Calculated properties

We ran rev-vdW-DF2 on the reaction CHCHCCHCHC* → CHCHCCH* + CHC* on Rh(100) and found that its C···C distance in the TS, breaking bond is 1.95 Å, its magnitude of the TS imaginary frequency with the slab atoms held fixed is 318 1/cm, its net adsorbate charge at the transition state from Bader analysis is -0.94 e and its E_ZPE(TS) − E_ZPE(IS) is -0.09 eV.